acac_ad + CH3OH_ad → Hacac_ad + CH3O_ad on the (10-15) surface of Ru, Hacac: acetylacetone (enol), acac: acetylacetonate / harmonic transition-state theory on RPBE//rev-vdW-DF2 / log10 of the backward rate constant in s⁻¹ (300 °C, per site at unit coverages): 8.8
N2O* → NO* + N* on Mo(110) / harmonic transition-state theory on r2SCAN+rVV10//rev-vdW-DF2 (remark: the same calculation in rev-vdW-DF2 missed its lab check on barriers; it probably has a faster way to split; only an estimate, as no saddle converged; a reactant or product has no intact minimum) / log10 of the backward rate constant in s⁻¹ (300 °C, per site at unit coverages): -11.1